HSE06 ΔSCF on r2SCAN+rVV10 geometries gives a B atom (bonded to 3 F, and to O of the surface) of intact adsorbed BF3 on TMS-functionalized α-cristobalite SiO$_2$(101) with 2.4 O-TMS and 2.4 OH per nm² (coverage 0.61 per nm²) (remark: its lab check passed, but had no case like this; one of several forms of this termination) a B 1s core-level binding energy (CLBE, from the surface's pre-adsorption vacuum level, aligned to one measured peak) of 199.93 eV.